Simulation summary

When the (100) surface of LaGa2Al4 in Cmmm (8.5 Å film) is calculated with DFT (PBEsol), the surface formation energy is 1.0 J/m². We ran DFT (PBEsol) on an aluminum substitutional on lead (Al_Pb) (site 3 of 3) in Cd4Pb3S5Se2 in #1 (substituted fraction x = 1/6) and found that its length of lattice vector a is 3.994 Å, its lattice parameter b is 6.947 Å, its unit-cell parameter c is 11.92 Å and its atomic volume change ΔΩ/Ω0 is -1.135 %. We ran rVV10 on Bi2Sb2SeTe5 in #12 and found that its length of lattice vector a is 7.587 Å, its lattice parameter b is 4.404 Å and its unit-cell parameter c is 20.56 Å. We ran PET-OMAD-S (machine-learned potential) on Cd4ZnSTe4 in R3m and found that its isotropic shear modulus μ (Hill approximation) is 15.32 GPa, its VRH-averaged elastic modulus E is 41.18 GPa, its elastic stiffness coefficient c11 is 67.69 GPa, its elastic stiffness coefficient c12 is 32.50 GPa, its elastic stiffness coefficient c13 is 29.79 GPa and its elastic stiffness coefficient c33 is 76.76 GPa. When Au4Ti3 in #139 is calculated with PET-OMat-S (machine-learned potential), the mean atomic volume is 17 Å3/atom. We ran hybrid DFT (HSE06) on Nb2Rh9Zn in #123 and found that its formation enthalpy is -0.6 eV/atom. When the (001) facet of AlO5Ti2 in #63 (t_film = 9.7 Å) is calculated with DFT (PBEsol), the near-Fermi-level density of states (DOS, window half-width ≈ 0.2 eV) is 0.566 states/eV per atom. We ran DFT (PBEsol) on RhCoRu2Ni2 in Cm (remark: doubtful: it relaxed to a cell whose proportions differ from the given one's by over 8%) and found that its magnetic moment is 0.3 μB/atom.